compound	symmetry	system	functional	remark	result
a-InGaZnO (In:Ga:Zn = 2:1:3)	-	In atom (bonded to 5 O; to 6 O without the defect; 2.60 Å from the defect) at an O vacancy with one H 2.6 Å away (charge -1; as H on metal; the missing O was bonded to 3 In and 1 Zn; the metals nearest to the vacant site are In at 1.8 Å, Zn at 2.3 Å, In at 2.3 Å, In at 2.6 Å and Zn at 2.8 Å)	HSE06 on r2SCAN geometries	such values missed their lab check, which had only other elements; a learned potential made the glass; it may ionize in a larger cell; metals trap two of the electrons, and in HSE06 such forms are almost never as stable as charge +1	quadrupole coupling C_Q of ¹¹⁵In 248 MHz
monoclinic InGaZnO4 (indium gallium zinc oxide)	P2/m	lithium atom occupying a zinc lattice site neighboring a zinc-on-gallium antisite, Ga and Zn ordered in rows, charge +1, spin 3/2, about C1 symmetry, nucleus: O with 1 Ga at 1.93 Å and 2 Zn at 2.06 to 2.08 Å, 5.87 Å from the atom with the most spin	r2SCAN on HSE06 geometries	in a test radical the isotropic part was over 25% off the all-electron value	isotropic ¹⁷O hyperfine coupling a -21.6 MHz; axial ¹⁷O hyperfine coupling b (A∥ = a + 2b) -25.6 MHz
cubic RuSi (ruthenium monosilicide)	Pm-3m	under [221] uniaxial tensile stress	r2SCAN	past the first instability in r2SCAN	transverse strain (along [1-10], at 7.5% tensile strain) -2.7 %; transverse strain (along [1-10], at 10% tensile strain) -3.3 %; transverse strain (along [1-10], at 12.5% tensile strain) -3.9 %; transverse strain (along [1-10], at 15% tensile strain) -4.3 %; transverse strain (along [1-10], at 17.5% tensile strain) -4.9 %; transverse strain (along [1-10], at 20% tensile strain) -5.4 %
polar orthorhombic HfO2 (Pca2₁) with C on 1.56% of anion sites, charge-compensated by vacancies on 1.56% of O sites	-	zero stress, Hf32CO62 supercell, single domain, axis 1 ∥ long axis, axis 3 ∥ P (fluorite reference)	PBEsol	not checked against measurements	elastic constant C44 84 GPa; elastic constant C55 82 GPa; elastic constant C66 116 GPa
wurtzite gallium mononitride	-	aluminum atom occupying a gallium lattice site neighboring a native nitrogen interstitial, charge 0, C1 symmetry, local vibrational mode: the 5th highest of 6, in a phonon gap	r2SCAN	-	share of the mode's kinetic energy (on the defect's Al) 0.48; share of the mode's kinetic energy (on an N 1.87 Å from the defect's Al) 0.10; share of the mode's kinetic energy (on a nearby Ga) 0.07; share of the mode's kinetic energy (on an N 1.90 Å from the defect's Al) 0.03; share of the mode's kinetic energy (on the defect's N) 0.02; angle of the motion from the c axis (for the defect's Al) 83 degrees
β-trisilicon tetranitride	-	carbon atom occupying a nitrogen lattice site neighboring a hydrogen interstitial, N site with 3 Si ligands, mean bond length 1.74 Å, net spin moment 1 μB when the charge is -1 and 0 μB when it is -2, metastable geometry at charge -1	r2SCAN	one charge is never the lowest (negative U); the pair isn't bound at some charges; this method missed its lab check	transition level above valence band (-1/-2) 2.68 eV; transition level below conduction band (-1/-2) 2.31 eV
the reaction N2H4* → 2 NH2* on Mo(110) precovered with 5.3 Cl per nm²	-	1.12 nm² cell	optB88-vdW//rev-vdW-DF2	the same calculation in rev-vdW-DF2 missed its lab check on clean surfaces' barriers; the layer rearranges into a higher form than its reference, and a lower one may exist	activation barrier from the adsorbed reactant 0.24 eV; reverse activation barrier from the separately adsorbed products 2.53 eV; energy of the transition state less that on the clean surface, both relative to the gas 0.22 eV
hydroxylated anatase TiO2(001), with 4.7 terminal OH per nm²	-	Hf atom (bonded to 4 Cl, and to 2 O of the surface) of intact adsorbed HfCl4, coverage 0.78 per nm²	HSE06 ΔSCF on r2SCAN+rVV10 geometries	its lab check passed, but had no case like this; the real surface's full reconstruction is left out; its calibration, in a metal, may not carry over; less sure for a transition metal in a compound	core-level Hf 4f7/2 binding energy (from the vacuum level of the adsorbate-free surface, calibrated to one measured line) 23.01 eV
amorphous Ga-Zn oxide (Ga:Zn = 2:1)	-	O atom (bonded to 2 Ga and 1 Zn; 3.45 Å from the defect) at interstitial H (charge -1; as a hydroxyl; nearest metals Ga at 2.5 Å, Zn at 2.5 Å, Zn at 2.5 Å, Zn at 2.6 Å and Ga at 2.7 Å)	r2SCAN	such values missed their lab check; a learned potential made the glass; metals trap two of the electrons; includes a lasting rearrangement of the glass	quadrupole coupling C_Q of ¹⁷O 5.35 MHz; field-gradient asymmetry η 0.57
cubic yttrium sesquioxide	-	antimony atom occupying an yttrium lattice site, charge -3, spin 1/2, on the Y site with 6 O at a mean 2.28 Å, about C2 symmetry, nucleus: O with 3 Y at 2.12 to 2.19 Å, 3.32 Å from the atom with the most spin, mean of 2 alike	HSE06	this charge is never the stable one	principal ¹⁷O hyperfine value (smallest in size) -2.71 MHz; principal ¹⁷O hyperfine value (middle in size) -2.88 MHz; principal ¹⁷O hyperfine value (largest in size) -5.35 MHz; core-polarization part of the isotropic ¹⁷O hyperfine coupling 0.47 MHz
amorphous In-Ga oxide (In:Ga = 3:1)	-	O atom (neighbours Ga at 1.88 Å (which has 4 O), In at 2.09 Å (5 O), In at 2.15 Å (5 O); 2.45 Å from the defect) at an O vacancy holding one H (charge +1; as H on metal; the missing O was bonded to 3 In and 1 Ga; nearest metals Ga at 1.8 Å, In at 2.2 Å, In at 2.3 Å, In at 2.8 Å and Ga at 3.4 Å)	HSE06 ΔSCF on r2SCAN geometries	not checked against measurements; a learned potential made the glass; without the cell's charged background, about 0.2 eV higher per unit of positive charge	core-level O 1s binding-energy shift (relative to its element's mean in the defect-free film) 0.58 eV
aqueous cleavage of the Hf-O bond of Hf(OH)3-OY(OH)2(H2O) (a cluster model of doped or mixed HfO2) by water	-	hydrolytic cleavage in neat water with 3 additional explicit waters	B3LYP-D4/C-PCM	this method missed its lab check; the metal has fewer neighbors than in many solids, so may react far more easily than its film; the metal may hold too few waters; ωB97M-V's barriers on metals are below measured ones; forms with a further bridge, which can be much lower, were left out	Gibbs energy rise at 25 °C (between the two points that set ωB97M-V's barrier) 43.0 kJ/mol
cuprite (red copper oxide)	-	chlorine atom occupying an oxygen lattice site neighboring a sodium atom occupying a copper lattice site, ground-state structure at each charge state q	HSEsol	not checked against measurements	lowest principal value of the elastic dipole (positive if it expands the crystal) (charge +1, Fermi level at the valence band top) 20.1 eV; middle principal value of the elastic dipole (positive if it expands the crystal) (charge +1, Fermi level at the valence band top) 20.2 eV; highest principal value of the elastic dipole (positive if it expands the crystal) (charge +1, Fermi level at the valence band top) 21.9 eV
Li/Si co-doped rocksalt GaN with 8.33% Li and 16.7% Si on the cation sites	-	fully relaxed, single Ga36Si8Li4N48 SQS	r2SCAN+rVV10	-	volume per cation site 18.16 Å³
layered hexagonal (held flat) ZnS with Ca on 8.33% of the cation sites	-	stress-free, one quasi-random Zn44Ca4S48 cell	r2SCAN+rVV10	not checked against measurements	lattice constant a 3.998 Å; lattice constant c 5.808 Å
a-InGaZnO (In:Ga:Zn = 2:1:2)	-	In atom (with a share of the trapped electrons; neighbours O at 2.08, 2.15, 2.32, 2.33 and 2.47 Å; nearest metal In at 3.04 Å; 1.84 Å from the defect) at an O vacancy with one H 2.3 Å away (charge -1; as H on metal; the missing O was bonded to 2 In and 1 Zn; the metals nearest to the vacant site are In at 1.6 Å, In at 1.8 Å, Zn at 2.3 Å, Zn at 2.8 Å and Zn at 3.3 Å)	r2SCAN	such values missed their lab check, which had only other elements; a learned potential made the glass; metals trap two of the electrons, and in HSE06 such forms are almost never as stable as charge +1	quadrupole coupling C_Q of ¹¹⁵In -282 MHz; field-gradient asymmetry η 0.49